{"compound": "CaF2", "space_group": "Fm-3m", "system": "O on F's site, charge -1", "method": "DFT-r2SCAN", "remark": "such values missed their lab check, which had only other elements", "initial-state Ca 2p binding-energy shift from the perfect crystal (mean over 4 atoms 2.2 Å from the defect's centre) [eV]": -1.15, "initial-state F 1s binding-energy shift from the perfect crystal (mean over 6 atoms 2.8 Å from the defect's centre) [eV]": -0.70, "initial-state F 1s binding-energy shift from the perfect crystal (mean over 5 atoms 3.8 Å from the defect's centre) [eV]": -0.54}
{"compound": "Cu–Ge pair (neutral atoms, isolated)", "system": "minimum-energy electronic state among those found", "method": "scalar-relativistic r²SCAN", "highest occupied orbital energy (0.6 Å apart) [eV]": -5.10, "highest occupied orbital energy (0.7 Å apart) [eV]": -6.87, "highest occupied orbital energy (0.8 Å apart) [eV]": -6.95, "highest occupied orbital energy (0.9 Å apart) [eV]": -5.18, "highest occupied orbital energy (1 Å apart) [eV]": -5.37, "highest occupied orbital energy (1.1 Å apart) [eV]": -5.64}
{"compound": "adsorbed CH₂N on the Si-terminated (011) surface of MnP-type RhSi (axis convention b < a < c)", "method": "optB88-vdW//rev-vdW-DF2", "remark": "the same calculation in rev-vdW-DF2 missed its lab check", "formation energy (against CH4(g), NH3(g) and H2(g)) [eV]": 1.43}
{"compound": "Si(100)-(2×1):H with one H per dimer atom", "system": "MoO2Br2 adsorbed, lateral cell area: 1.18 nm²", "method": "rev-vdW-DF2//r²SCAN+rVV10", "remark": "not checked against measurements", "molecular adsorption energy (negative if bound) [eV]": -0.41}
{"compound": "ordered Hf₀.₅Zr₀.₅O₂", "space_group": "Pc, No. 7", "system": "carbon–vacancy complex (CO–VO), polar orthorhombic phase, Hf and Zr in alternate (001) planes, charge -1, spin 1/2, on the O site with 1 Hf and 2 Zr at a mean 2.11 Å and the O site with 2 Hf and 2 Zr at a mean 2.19 Å, about C1 symmetry, nucleus: Hf with 6 O at 2.09 to 2.29 Å and 1 C at 2.15 Å, 6.14 Å from the atom with the most spin", "method": "DFT-HSE06", "remark": "this charge is never the stable one", "net spin on the atom (in its Voronoi cell) [electrons]": 0.018, "net s spin on the atom (in its PAW sphere) [electrons]": 0.001, "net p spin on the atom (in its PAW sphere) [electrons]": 0.001, "net d spin on the atom (in its PAW sphere) [electrons]": 0.015}
{"compound": "SiO2 on Si(110) (model 2)", "system": "model's only Si atom bonded to three O and one H in the amorphous SiO2 in a stack", "method": "PBEsol on HSE06 geometries", "remark": "atoms' shifts narrowly missed their lab check; one small model of the interface; the frozen core made Si's shifts 12% too large in test molecules; includes this model's interface dipole", "initial-state Si 2p binding-energy shift (relative to the mean line inside the Si) [eV]": 0.94}
{"compound": "Ge–Bi pair (neutral atoms, isolated)", "system": "energies in the center-of-mass system, collision at zero impact parameter, lowest state found", "method": "scalar-relativistic LDA", "remark": "not checked against measurements", "distance of closest approach (at 300 eV) [Å]": 0.937, "distance of closest approach (at 1000 eV) [Å]": 0.696, "distance of closest approach (at 3000 eV) [Å]": 0.509}
{"compound": "MnP-type palladium monosilicide", "system": "(101) single crystal, transport along [010], fully diffuse surface scattering (p = 0)", "method": "r²SCAN + a Boltzmann size-effect model", "remark": "not checked against measurements; its bulk resistivity comes from a calculation that missed its lab check", "square-wire resistivity at 295 K (5 nm wide) [μΩ cm]": 47.9, "square-wire resistivity at 295 K (10 nm wide) [μΩ cm]": 32.2, "square-wire resistivity at 295 K (20 nm wide) [μΩ cm]": 24.2}